compound & case & theory & closest bonding distance of adsorbate H to surface Ru [Å] \\
\hline
BMe3 adsorbed on bare Ru(0001) & adsorbed as the whole molecule, 0.99 per square nanometre & rev-vdW-DF2 & 1.89 \\